Simulation summary

AlCpI2 adsorbed on Al-terminated Ni2Al3(10-11) / r2SCAN+rVV10//rev-vdW-DF2 (remark: the same calculation in rev-vdW-DF2 missed its lab check; an adsorbate's ring lies on the surface, and has nearly left its metal; some starts fell apart, so it may be short-lived) / ΔE_ads (negative for stable adsorption): -2.79 eV / formation energy w.r.t. Al(s) + CH₄(g) + HI(g) + H₂(g): 1.65 eV
Hf(NMe2)4 adsorbed on fluorinated wurtzite ZnO(0001), with 5.6 bridging F per nm², coverage 0.92 per nm², intact / rev-vdW-DF2//r2SCAN+rVV10 (remark: not checked against measurements; the gap nearly closes, so it's sensitive to the cell and method; the slab has an unscreened polarization field; a bond of the surface opens) / binding energy to the surface (negative if bound): -3.28 eV
adsorbed Si₂H₆ on Rh(111) with preadsorbed F at 9.9 atoms/nm², 1.01 nm² cell / r2SCAN+rVV10//rev-vdW-DF2 (remark: the same calculation in rev-vdW-DF2 missed its lab check on clean surfaces; it may split as it lands; the slab's lower magnetic state isn't used) / ΔE_ads (negative for stable adsorption): -2.58 eV
MoF₆ on an initially clean (110) surface of InP, coverage 0.68 per nm², intact / r2SCAN+rVV10 (remark: this method missed its lab check) / binding energy to the surface (negative if bound): -1.12 eV